Ba6P3O [No. 36]; r2SCAN+rVV10; rms displacement at 298 K (O, a) 0.158 Å; rms displacement at 298 K (O, b) 0.142 Å; rms displacement at 298 K (O, c) 0.123 Å